{"formula": "(001) In2Te surface", "sg": "#12", "case": "film thickness 12.4 Å", "xc": "MACE-MPA-0 (machine-learned potential)", "remark": "doubtful: the cells may differ in a second way, such as a distortion that only some of them made, so their differences needn't come from the stated change", "surface energy [J/m²]": 0.01}
{"formula": "(11-20) VGaO2 surface", "sg": "#166", "case": "film thickness 8.3 Å", "xc": "HSE06", "remark": "doubtful: it includes the strain energy of another functional's geometry", "surface energy [J/m²]": 0.49}
{"formula": "(110) Sc2RuCo surface", "sg": "#225", "case": "film thickness 11.0 Å", "xc": "PBEsol", "surface energy [J/m²]": 2.10}
{"formula": "(110) HfV2P surface", "sg": "#63", "case": "film thickness 12.6 Å", "xc": "PET-OMat-S (machine-learned potential)", "surface energy [J/m²]": 2.51}